Cd5HgTe6 (C2/m) (at 2 GPa) was studied in DFT (PBE), where its a-axis length equals 22.34 Å, its unit cell dimension b equals 4.255 Å, its c equals 7.511 Å, its density ρ equals 7.478 g/cm^3, its mean NN distance equals 2.903 Å and its distance from tellurium to the closest atom in its first coordination shell equals 2.755 Å. WFe (Cmmm) (-1% [001] uniaxial strain) was studied in DFT (PBEsol), where its a-axis length equals 3.147 Å, its unit cell dimension b equals 4.185 Å, its c equals 4.039 Å, its density ρ equals 14.96 g/cm^3, its mean NN distance equals 2.560 Å and its distance from iron to the closest atom in its first coordination shell equals 2.560 Å.